Calculated properties

Ne + Xe system (two neutral atoms in free space), lowest electronic state found, spin-unrestricted | scalar-relativistic r2SCAN | expectation value of S² at a separation of 1.8 Å 0.00 | expectation value of S² at a separation of 2 Å 0.00 | expectation value of S² at a separation of 2.2 Å 0.00 | expectation value of S² at a separation of 2.4 Å 0.00 | expectation value of S² at a separation of 2.6 Å 0.00 | expectation value of S² at a separation of 2.8 Å 0.00